Calculated properties

compound & case & functional & remark & result \\
\hline
CH$_{3}$OH* → CH$_{2}$OH* + H* on EtCp-precovered Ru(0001) (1.3 EtCp/nm²) & 1.59 nm² cell & optB88-vdW//rev-vdW-DF2 & the same calculation in rev-vdW-DF2 missed its lab check on clean surfaces' barriers; any barrier to entering the layer is left out & energy of the transition state relative to the gas-phase reactant 0.16 eV \\
MoCl$_{4}$* → MoCl$_{3}$* + Cl* on Mo(110) precovered with 10.7 O/nm² & 1.12 nm² cell & rev-vdW-DF2 & this method missed its lab check on clean surfaces' barriers; the layer has a lower arrangement that the search missed & energy of the transition state relative to the gas-phase reactant -2.86 eV; energy of the transition state less that on the clean surface, both relative to the gas 2.71 eV \\
the reaction Ru(acac)2(CO)2* → Ru(acac)(CO)2* + acac* on Ru/Si-terminated CsCl-type RuSi(110) & acac: acetylacetonate & RPBE//rev-vdW-DF2 & DFT didn't follow the whole path & energy of the transition state relative to the gas-phase reactant 2.72 eV \\
elementary step *Al(C$_{2}$H$_{5}$)$_{2}$(acac) → *Al(C$_{2}$H$_{5}$)$_{2}$ + *acac on the Al/Ir termination of IrAl(110) & acac: acetylacetonate & r2SCAN+rVV10//rev-vdW-DF2 & the same calculation in rev-vdW-DF2 missed its lab check; the barrier may be far too high, as the path may not begin at the reactant's lowest pose & energy of the transition state relative to the gas-phase reactant -1.39 eV \\
decomposition of chemisorbed or physisorbed SiCl$_{4}$ to surface-bound SiCl$_{3}$ and Cl on Co/Si-terminated CoSi$_{2}$(110) & - & RPBE//rev-vdW-DF2 & the saddle is mainly another motion than the bond's breaking & energy of the transition state relative to the gas-phase reactant 1.08 eV \\
reaction Rh(cod)(Cp)* → Rh(cyclo[CCHCHCHCH])(cod)* + H* on Rh(111) precovered with 5.1 H per nm² & 1.57 nm² cell, cod: 1,5-cyclooctadiene & r2SCAN+rVV10//rev-vdW-DF2 & the same calculation in rev-vdW-DF2 missed its lab check on clean surfaces' barriers; the barrier may be too high, as the path starts above the reactants' lowest state; any barrier to entering the layer is left out; the slab's lower magnetic state isn't used & energy of the transition state relative to the gas-phase reactant -1.35 eV \\
reaction Ti(C6H6)2* → Ti(cyclo[CCHCHCHCHCH])(C6H6)* + H* on Si-terminated C54-TiSi2(111) precovered with 15.4 Si per nm² & 1.82 nm² cell & rev-vdW-DF2 & this method missed its lab check on clean surfaces' barriers; the barrier may be too high, as the path starts above the reactants' lowest state; the layer is metastable; the barrier may be too low, as DFT didn't follow the whole path & energy of the transition state relative to the gas-phase reactant -0.69 eV \\
MoO$_{2}$Cl$_{2}$* → MoO$_{2}$Cl* + Cl* on Si-terminated tetragonal MoSi$_{2}$(112) with 16.9 preadsorbed Si atoms/nm² & 1.24 nm² cell & optB88-vdW//rev-vdW-DF2 & the same calculation in rev-vdW-DF2 missed its lab check on clean surfaces' barriers; the layer has a lower arrangement that the search missed; the surface itself rearranges; counts from the reactant's rearranged layer & energy of the transition state relative to the gas-phase reactant -2.16 eV; energy of the transition state less that on the clean surface, both relative to the gas 0.64 eV \\
decomposition of chemisorbed or physisorbed SiClF$_{3}$ to surface-bound SiF$_{3}$ and Cl on Ni/Si-terminated NiSi(111) & - & RPBE//rev-vdW-DF2 & - & energy of the transition state relative to the gas-phase reactant 0.83 eV \\
dissociation of SiI$_{3}$N(C(CH$_{3}$)(NCH$_{3}$))(CH$_{3}$)* into Me-amd* and SiI$_{3}$* on Si-terminated NiSi$_{2}$(111) & Me-amd: N,N'-dimethylacetamidinate & RPBE//rev-vdW-DF2 & only an estimate, as no saddle converged & energy of the transition state relative to the gas-phase reactant 1.12 eV \\
elementary step SiCl$_{3}$OH* + * → SiCl$_{2}$OH* + Cl* on tetragonal WSi$_{2}$(112) with Si termination & - & RPBE//rev-vdW-DF2 & - & energy of the transition state relative to the gas-phase reactant 0.91 eV \\
reaction Hacac* → acac* + H* on Al/Co-terminated CoAl(110) & Hacac: acetylacetone (enol), acac: acetylacetonate & RPBE//rev-vdW-DF2 & - & energy of the transition state relative to the gas-phase reactant 0.58 eV \\
reaction Cu(hfac)2* → Cu(CF3C(O)CC(CF3)O)(hfac)* + H* on Al-terminated θ-CuAl2(001) precovered with 0.5 hfac per nm² & 1.83 nm² cell, hfac: hexafluoroacetylacetonate & RPBE//rev-vdW-DF2 & the surface itself rearranges & energy of the transition state relative to the gas-phase reactant -0.13 eV; energy of the transition state less that on the clean surface, both relative to the gas 0.82 eV \\
reaction Ir(MeCp)(chd)* → Ir(MeCp)* + chd* on Ir(111) & chd: 1,3-cyclohexadiene & RPBE//rev-vdW-DF2 & the path may rise further; only an estimate, as no saddle converged & energy of the transition state relative to the gas-phase reactant 2.16 eV \\
the reaction Co(CH2CHCH2)(CO)3* → Co(CH2CHCH)(CO)3* + H* on Co/Si-terminated CoSi(100) precovered with 14.1 Si per nm² & 1.56 nm² cell & RPBE//rev-vdW-DF2 & the surface itself rearranges & energy of the transition state relative to the gas-phase reactant 1.23 eV \\
CH$_{3}$OH* dissociation into CH$_{3}$* + OH* on ScSi(010) with a mixed Sc/Si termination (c < a < b) & - & RPBE//rev-vdW-DF2 & - & energy of the transition state relative to the gas-phase reactant 0.47 eV \\
reaction Al(CH3CH(CH2)CH3)3* → Al(CH3CH(CH2)CH3)2* + CH3CH(CH2)CH3* on Al-terminated γ-TiAl(110) & - & RPBE//rev-vdW-DF2 & - & energy of the transition state relative to the gas-phase reactant 0.59 eV \\
BH$_{2}$I* → BHI* + H* on Cu(111) & - & r2SCAN+rVV10//rev-vdW-DF2 & the same calculation in rev-vdW-DF2 missed its lab check; only an estimate, as no saddle converged; a reactant or product has no intact minimum & energy of the transition state relative to the gas-phase reactant -0.41 eV \\
reaction Ti(CH3)2Cp2* → Ti(cyclo[CCHCHCHCH])(CH3)2(Cp)* + H* on Si-terminated TiSi(210) (axes b < c < a) & - & RPBE//rev-vdW-DF2 & - & energy of the transition state relative to the gas-phase reactant 1.59 eV \\